Simulation summary

Compound; Theory; Remark; Electronic permittivity of the film along the normal
Mo(100) with a La2SiO5(010) overlayer; r2SCAN+rVV10; this method missed its lab check; 3.66
WSi2(110) with a CaF2(111) overlayer; r2SCAN+rVV10; this method missed its lab check; 2.21
WC(11-20) with a monoclinic HfZrO4(10-2) overlayer; r2SCAN+rVV10; this method missed its lab check; 4.84
HfN(100) with a Si2N2O(110) overlayer; r2SCAN+rVV10; this method missed its lab check; 3.20
TiAl(101) with a SiC2N4(111) (distorted by relaxation) overlayer; r2SCAN+rVV10; this method missed its lab check; 2.44
Mo(111) with a BaF2(111) overlayer; r2SCAN+rVV10; this method missed its lab check; 2.30
4H-SiC(0001) with an a-SiO2 overlayer, slab 3 of 3; r2SCAN+rVV10; not checked against measurements; 2.21
graphene with a hexagonal BN(0001) overlayer; r2SCAN+rVV10; this method missed its lab check; 2.73